transition-state theory on rev-vdW-DF2//r2SCAN+rVV10 predicts that (cyclopentadienyl)indium adsorbed on amorphous SiO2 with 4.1 OH per nm² (1.45 nm² cell) (remark: not checked against measurements; one patch of a glass that a learned potential made; the reference surface relaxed to a lower form; the slab has a lower form) has an activation energy for molecular desorption from the Arrhenius equation at 250 °C of 0.68 eV, a log10 of the rate constant for non-dissociative desorption in s⁻¹ at 150 °C of 7.8, a log10 of the rate constant for non-dissociative desorption in s⁻¹ at 250 °C of 9.4, a log10 of the rate constant for non-dissociative desorption in s⁻¹ at 350 °C of 10.4 and a log10 of the rate constant for non-dissociative desorption in s⁻¹ at 450 °C of 11.1.

transition-state theory on optB88-vdW//r2SCAN+rVV10 predicts that (cyclopentadienyl)trimethoxohafnium adsorbed on a full inhibitor layer of bis(dimethylamino)dimethylsilane (bound by SiMe2(NMe2)2 → SiC4H12N* + C2H6N*; 1.3 per nm²), less one molecule per cell, on clean W(110) (slab cell with a surface area of 1.48 nm²) (remark: not checked against measurements; with estimated vibrations) has an activation energy for molecular desorption from the Arrhenius equation at 250 °C of 2.44 eV, a log10 of the rate constant for non-dissociative desorption in s⁻¹ at 150 °C of -4.7, a log10 of the rate constant for non-dissociative desorption in s⁻¹ at 250 °C of 0.9 and a log10 of the rate constant for non-dissociative desorption in s⁻¹ at 350 °C of 4.7.

transition-state theory on optB88-vdW//r2SCAN+rVV10 predicts that MoO2Br2 adsorbed on amorphous Al₂O₃ with 7.2 OH/nm² (slab cell with a surface area of 1.11 nm²) (remark: not checked against measurements; includes a surface proton's move; one patch of a glass that a learned potential made; the slab has a lower form) has an activation energy for molecular desorption from the Arrhenius equation at 250 °C of 1.50 eV, a log10 of the rate constant for non-dissociative desorption in s⁻¹ at 150 °C of 0.5, a log10 of the rate constant for non-dissociative desorption in s⁻¹ at 250 °C of 3.9, a log10 of the rate constant for non-dissociative desorption in s⁻¹ at 350 °C of 6.2 and a log10 of the rate constant for non-dissociative desorption in s⁻¹ at 450 °C of 7.9.

transition-state theory on r2SCAN+rVV10 gives bis(ethylbenzene)molybdenum adsorbed on a full inhibitor layer of acetic acid (bound by AcOH → C2H3O* + O* + ½ H2; 3.9 per nm²) on bare Mo(110) (1.54 nm² cell) (remark: not checked against measurements; with estimated vibrations) an activation energy for molecular desorption from the Arrhenius equation at 250 °C of 1.16 eV, a log10(A_des / s⁻¹) for molecular desorption at 250 °C of 18.4, a log10 of the rate constant for non-dissociative desorption in s⁻¹ at 150 °C of 4.6, a log10 of the rate constant for non-dissociative desorption in s⁻¹ at 250 °C of 7.3 and a log10 of the rate constant for non-dissociative desorption in s⁻¹ at 350 °C of 9.0.

transition-state theory on optB88-vdW//r2SCAN+rVV10 predicts that RuO4 adsorbed on a full inhibitor layer of pyridine (bound by pyridine → C5H4N* + ½ H2; 4.5 per nm²) on bare TiN(100) (1.78 nm² cell) (remark: not checked against measurements; its electronic state is in doubt; the adsorbed precursor is ionized, so this holds only at about one per cell; with estimated vibrations) has an activation energy for molecular desorption from the Arrhenius equation at 250 °C of 1.52 eV, a log10 of the rate constant for non-dissociative desorption in s⁻¹ at 150 °C of -2.7, a log10 of the rate constant for non-dissociative desorption in s⁻¹ at 250 °C of 0.8 and a log10 of the rate constant for non-dissociative desorption in s⁻¹ at 350 °C of 3.1.

transition-state theory on optB88-vdW//r2SCAN+rVV10 gives RuO4 adsorbed on a full inhibitor layer of 1,2,4-triazole (bound by triazole + NH2* → C2H2N3* + NH3; 3.4 per nm²) on a-Si₃N₄ with 4.3 NH₂/nm² and 4.3 NH/nm² (slab cell with a surface area of 1.16 nm²) (remark: not checked against measurements; one patch of a glass that a learned potential made; the slab has a lower form; with estimated vibrations) an activation energy for molecular desorption from the Arrhenius equation at 250 °C of 0.57 eV, a log10 of the rate constant for non-dissociative desorption in s⁻¹ at 150 °C of 8.6, a log10 of the rate constant for non-dissociative desorption in s⁻¹ at 250 °C of 9.9 and a log10 of the rate constant for non-dissociative desorption in s⁻¹ at 350 °C of 10.8.

transition-state theory on r2SCAN+rVV10 predicts that HfCl4 adsorbed on a full inhibitor layer of aniline (bound by aniline → C6H6N* + ½ H2; 1.9 per nm²), less one molecule per cell, on clean Ru(0001) (slab cell with a surface area of 1.57 nm²) (remark: not checked against measurements; with estimated vibrations) has an activation energy for molecular desorption from the Arrhenius equation at 250 °C of 3.38 eV, a log10(A_des / s⁻¹) for molecular desorption at 250 °C of 17.6, a log10 of the rate constant for non-dissociative desorption in s⁻¹ at 150 °C of -22.7, a log10 of the rate constant for non-dissociative desorption in s⁻¹ at 250 °C of -15.0 and a log10 of the rate constant for non-dissociative desorption in s⁻¹ at 350 °C of -9.8.

transition-state theory on HSE06-D3(BJ)//r2SCAN+rVV10 gives bis(ethylcyclopentadienyl)ruthenium adsorbed on a full inhibitor layer of bis(dimethylamino)dimethylsilane (bound by SiMe2(NMe2)2 + H* → SiC4H12N* + C2H7N; 2.0 per nm²), less one molecule per cell, on amorphous TiO₂ with 4.1 OH/nm² (slab cell with a surface area of 1.46 nm²) (remark: not checked against measurements; one patch of a glass that a learned potential made; with estimated vibrations) an activation energy for molecular desorption from the Arrhenius equation at 250 °C of 1.05 eV, a log10 of the rate constant for non-dissociative desorption in s⁻¹ at 150 °C of 5.7, a log10 of the rate constant for non-dissociative desorption in s⁻¹ at 250 °C of 8.1 and a log10 of the rate constant for non-dissociative desorption in s⁻¹ at 350 °C of 9.7.

transition-state theory on optB88-vdW//r2SCAN+rVV10 gives BCl3 adsorbed on a-Si₂N₂O surface with 1.7 NH₂ nm⁻², 3.4 OH nm⁻² and 3.4 NH nm⁻² (slab cell with a surface area of 1.18 nm²) (remark: not checked against measurements; includes a surface proton's move; one patch of a glass that a learned potential made; the slab has a lower form) an activation energy for molecular desorption from the Arrhenius equation at 250 °C of 1.46 eV, a log10 of the rate constant for non-dissociative desorption in s⁻¹ at 150 °C of 0.5, a log10 of the rate constant for non-dissociative desorption in s⁻¹ at 250 °C of 3.8, a log10 of the rate constant for non-dissociative desorption in s⁻¹ at 350 °C of 6.1 and a log10 of the rate constant for non-dissociative desorption in s⁻¹ at 450 °C of 7.7.

transition-state theory on rev-vdW-DF2//r2SCAN+rVV10 predicts that (dimethylamino)trimethylsilane adsorbed on OH-terminated monoclinic HfO₂(1̄11) (2.3 terminal and 2.3 bridging OH nm⁻²) (slab cell with a surface area of 1.31 nm²) (remark: not checked against measurements) has an activation energy for molecular desorption from the Arrhenius equation at 250 °C of 0.84 eV, a log10 of the rate constant for non-dissociative desorption in s⁻¹ at 150 °C of 9.9, a log10 of the rate constant for non-dissociative desorption in s⁻¹ at 250 °C of 11.8 and a log10 of the rate constant for non-dissociative desorption in s⁻¹ at 350 °C of 13.1.

transition-state theory on rev-vdW-DF2//r2SCAN+rVV10 predicts that MoCl5 adsorbed on hydroxylated ZrO₂(1̄11) in the monoclinic phase, with 4.5 bridging OH/nm² (slab cell with a surface area of 1.33 nm²) (remark: not checked against measurements; includes a rearrangement of the surface) has an activation energy for molecular desorption from the Arrhenius equation at 250 °C of 2.69 eV, a log10 of the rate constant for non-dissociative desorption in s⁻¹ at 150 °C of -14.2, a log10 of the rate constant for non-dissociative desorption in s⁻¹ at 250 °C of -8.0, a log10 of the rate constant for non-dissociative desorption in s⁻¹ at 350 °C of -3.9 and a log10 of the rate constant for non-dissociative desorption in s⁻¹ at 450 °C of -0.9.

transition-state theory on rev-vdW-DF2//r2SCAN+rVV10 predicts that HfCl4 adsorbed on a full inhibitor layer of acetylacetone (enol) (bound by Hacac + OH* → C5H7O2* + H2O; 3.1 per nm²) on amorphous Ta₂O₅ with 4.7 OH/nm² (slab cell with a surface area of 1.27 nm²) (remark: not checked against measurements; one patch of a glass that a learned potential made; the slab has a lower form; with estimated vibrations) has an activation energy for molecular desorption from the Arrhenius equation at 250 °C of 1.50 eV, a log10 of the rate constant for non-dissociative desorption in s⁻¹ at 150 °C of -0.1, a log10 of the rate constant for non-dissociative desorption in s⁻¹ at 250 °C of 3.4 and a log10 of the rate constant for non-dissociative desorption in s⁻¹ at 350 °C of 5.7.

transition-state theory on optB88-vdW//r2SCAN+rVV10 predicts that isopropoxodimethylaluminium adsorbed on a full inhibitor layer of acetylacetone (enol) (bound by Hacac → C5H7O2* + ½ H2; 2.7 per nm²) on clean Cu(111) (slab cell with a surface area of 1.48 nm²) (remark: not checked against measurements; the inhibitors move aside, over an unknown barrier; with estimated vibrations) has an activation energy for molecular desorption from the Arrhenius equation at 250 °C of 1.48 eV, a log10 of the rate constant for non-dissociative desorption in s⁻¹ at 150 °C of 0.9, a log10 of the rate constant for non-dissociative desorption in s⁻¹ at 250 °C of 4.3 and a log10 of the rate constant for non-dissociative desorption in s⁻¹ at 350 °C of 6.6.

transition-state theory on optB88-vdW//r2SCAN+rVV10 predicts that bis(cyclopentadienyl)cobalt adsorbed on a full inhibitor layer of acetylacetone (enol) (bound by Hacac → C5H7O2* + ½ H2; 2.7 per nm²), less one molecule per cell, on clean Co(0001) (slab cell with a surface area of 1.47 nm²) (remark: not checked against measurements; with estimated vibrations) has an activation energy for molecular desorption from the Arrhenius equation at 250 °C of 1.27 eV, a log10 of the rate constant for non-dissociative desorption in s⁻¹ at 150 °C of 3.3, a log10 of the rate constant for non-dissociative desorption in s⁻¹ at 250 °C of 6.2 and a log10 of the rate constant for non-dissociative desorption in s⁻¹ at 350 °C of 8.1.